Computed values

amorphous Ga-Zn oxide (Ga:Zn = 1:1), Ga atom (bonded to 5 O; 3.35 Å from the defect) at an O vacancy holding one H (charge -1; as H on metal; the missing O was bonded to 1 Ga and 3 Zn; nearest metals Zn at 1.7 Å, Zn at 1.9 Å, Ga at 2.2 Å, Zn at 2.6 Å and Ga at 3.2 Å) by r2SCAN meta-GGA (remark: such values missed their lab check; a learned potential made the glass; metals trap two of the electrons; the sign means little, as η is near 1) => quadrupole coupling C_Q of ⁷¹Ga 8.0 MHz, field-gradient asymmetry η 0.99
a-InGaZnO (In:Ga:Zn = 2:3:1), Ga atom (neighbours O at 1.80, 1.85, 1.85 and 1.86 Å; nearest metal In at 2.98 Å; 3.42 Å from the defect) at an O vacancy (charge +2; the missing O was bonded to 2 Ga and 1 Zn; nearest metals Ga at 1.7 Å, Ga at 2.3 Å, Zn at 2.5 Å, Ga at 3.4 Å and Zn at 3.7 Å) by HSE06 on r2SCAN geometries (remark: such values missed their lab check; a learned potential made the glass; includes a lasting rearrangement of the glass) => quadrupole coupling C_Q of ⁷¹Ga -13.7 MHz, field-gradient asymmetry η 0.44
amorphous In-Ga mixed oxide with a molar In-to-Ga ratio of 1:2, Ga atom (with a share of the trapped electrons; neighbours O at 1.86, 1.93 and 2.01 Å; nearest metal Ga at 2.59 Å; 2.78 Å from the defect) at interstitial H (charge -1; as a hydroxyl; nearest metals Ga at 2.5 Å, In at 2.7 Å, Ga at 2.8 Å, Ga at 3.0 Å and In at 3.1 Å) by LAK on r2SCAN geometries (remark: such values missed their lab check; a learned potential made the glass; metals trap two of the electrons, and in HSE06 such forms are almost never as stable as charge +1; the sign means little, as η is near 1) => quadrupole coupling C_Q of ⁷¹Ga 25.8 MHz, field-gradient asymmetry η 0.96
a-InGaZnO (In:Ga:Zn = 1:4:1), Ga atom (bonded to 5 O; 2.97 Å from the defect) at interstitial H (charge -1; as H on metal; nearest metals Ga at 1.7 Å, Zn at 1.8 Å, Ga at 2.8 Å, Ga at 3.0 Å and Ga at 3.1 Å) by HSE06 on r2SCAN geometries (remark: such values missed their lab check; a learned potential made the glass; usually not the lowest form at this charge) => quadrupole coupling C_Q of ⁷¹Ga 15.5 MHz
a-InGaZnO (In:Ga:Zn = 1:3:6), Ga atom (bonded to 4 O; 3.95 Å from the defect) at interstitial H (charge -1; as a hydroxyl; nearest metals Zn at 2.4 Å, In at 2.6 Å, Ga at 2.6 Å, Ga at 2.6 Å and Zn at 2.7 Å) by r2SCAN meta-GGA (remark: such values missed their lab check; a learned potential made the glass; metals trap two of the electrons, and in HSE06 such forms are almost never as stable as charge +1) => quadrupole coupling C_Q of ⁷¹Ga 16.1 MHz, field-gradient asymmetry η 0.59
amorphous In-Ga mixed oxide with a molar In-to-Ga ratio of 1:5, Ga atom (bonded to 4 O; 3.19 Å from the defect) at an O vacancy with one H 2.2 Å away (charge -1; as H on metal; the missing O was bonded to 3 Ga; the metals nearest to the vacant site are Ga at 1.5 Å, Ga at 1.6 Å, Ga at 2.2 Å, In at 3.2 Å and Ga at 3.4 Å) by HSE06 on r2SCAN geometries (remark: such values missed their lab check; a learned potential made the glass; metals trap two of the electrons, and in HSE06 such forms are almost never as stable as charge +1) => quadrupole coupling C_Q of ⁷¹Ga -19.2 MHz
amorphous In-Ga mixed oxide with a molar In-to-Ga ratio of 2:1, Ga atom (neighbours O at 1.83, 1.83, 1.90 and 1.92 Å; nearest metal In at 3.22 Å; 2.23 Å from the defect) at interstitial H (charge +1; as a hydroxyl; nearest metals Ga at 2.2 Å, Ga at 2.5 Å, In at 2.7 Å, In at 2.8 Å and Ga at 2.8 Å) by LAK on r2SCAN geometries (remark: such values missed their lab check; a learned potential made the glass) => quadrupole coupling C_Q of ⁷¹Ga -16.4 MHz, field-gradient asymmetry η 0.77
a-InGaZnO (In:Ga:Zn = 3:2:1), Ga atom (bonded to 5 O; 3.98 Å from the defect) at an O vacancy (charge 0; the missing O was bonded to 1 In and 2 Ga; nearest metals Ga at 1.5 Å, Ga at 1.7 Å, In at 2.7 Å, Ga at 3.3 Å and Zn at 3.6 Å) by HSE06 on r2SCAN geometries (remark: such values missed their lab check; a learned potential made the glass) => quadrupole coupling C_Q of ⁷¹Ga 19.6 MHz
amorphous Ga₂O₃, Ga atom (neighbours O at 1.90, 1.91, 1.97 and 2.05 Å; H at 1.57 Å; nearest metal Ga at 3.04 Å; 1.57 Å from the defect) at interstitial H (charge -1; as H on metal; nearest metals Ga at 1.6 Å, Ga at 2.5 Å, Ga at 3.0 Å, Ga at 3.2 Å and Ga at 3.3 Å) by HSE06 on r2SCAN geometries (remark: such values missed their lab check; a learned potential made the glass; usually not the lowest form at this charge; includes a lasting rearrangement of the glass) => quadrupole coupling C_Q of ⁷¹Ga -21.5 MHz, field-gradient asymmetry η 0.18
a-InGaZnO (In:Ga:Zn = 1:2:1), Ga atom (bonded to 5 O; 3.73 Å from the defect) at interstitial H (charge -1; as H on metal; nearest metals In at 1.7 Å, Ga at 1.8 Å, Ga at 2.5 Å, Zn at 3.1 Å and Ga at 3.4 Å) by HSE06 on r2SCAN geometries (remark: such values missed their lab check; a learned potential made the glass; usually not the lowest form at this charge; includes a lasting rearrangement of the glass) => quadrupole coupling C_Q of ⁷¹Ga 10.5 MHz
amorphous Ga-Zn mixed oxide with a molar Ga-to-Zn ratio of 5:1, Ga atom (with a share of the trapped electrons; neighbours O at 1.84, 1.89 and 1.93 Å; nearest metal Ga at 2.39 Å; 2.46 Å from the defect) at an O vacancy holding one H (charge -1; as H on metal; the missing O was bonded to 3 Ga; nearest metals Ga at 1.9 Å, Ga at 2.0 Å, Ga at 2.5 Å, Ga at 2.9 Å and Zn at 3.0 Å) by r2SCAN meta-GGA (remark: such values missed their lab check; a learned potential made the glass; metals trap two of the electrons; includes a lasting rearrangement of the glass) => quadrupole coupling C_Q of ⁷¹Ga 18.7 MHz, field-gradient asymmetry η 0.59
amorphous In-Ga mixed oxide with a molar In-to-Ga ratio of 1:1, Ga atom (bonded to 4 O at 1.83 to 1.89 Å) (the higher in coupling of 2 such), undefected host, quenched structure no. 8 by r2SCAN meta-GGA (remark: such values missed their lab check; a learned potential made the glass) => quadrupole coupling C_Q of ⁷¹Ga -14.2 MHz, field-gradient asymmetry η 0.46